Computed values

Crystal & Space group & Case & Method & Result \\
\hline
VPt3 & Pm-3m, #221 & rhenium-on-platinum substitution, 1-in-24 replacement & SevenNet-l3i5 (machine-learned potential) & substitutional energy 0.1 eV \\
CuAlSnSe4 & Imma, #74 & neutral tin on the copper site, 28-atom simulation cell & DFT (r2SCAN) & calculated E_LUMO − E_HOMO 0.000 eV \\